Simulation summary

InGaZnO4 quenched into the amorphous state at 270 K ps⁻¹, O atom (neighbours Ga at 1.85 Å (which has 4 O), Ga at 1.89 Å (4 O), In at 2.09 Å (5 O)), defect-free, melt-quenched sample 6 / LAK ΔSCF on r2SCAN geometries (remark: not checked against measurements; a learned potential made the glass) / O 1s chemical shift in binding energy, referenced to the average of all O sites in the defect-free film: 0.45 eV